Computed values

t-HfO₂ (100) slab in vacuum (P42/nmc, 8 cation layers), indexed in a 3.6 × 3.6 × 5.2 Å basis, double-sided H₂O adsorption, 1 per side per 37 Å² cell | LDA on r²SCAN+rVV10 geometries (remark: not checked against measurements) | ΔE_bulk of the parent phase relative to the m-phase (P21/c): 114.6 meV per cation